According to r2SCAN+rVV10 with HSE06 band edges, H substituting for Sb (HSb) in Al1 Ga1 Sb2 (P-4m2, No. 115) (ordered alloy, at the chemical-potential limit that minimizes the defect formation energy, μ_H = -0.71 eV and μ_Sb = -0.41 eV referenced to the elements) (remark: the defect may not keep this charge in a larger cell; an unsure finite-size correction; not checked against measurements) has a formation energy at the VBM for charge state -3 of 6.45 eV.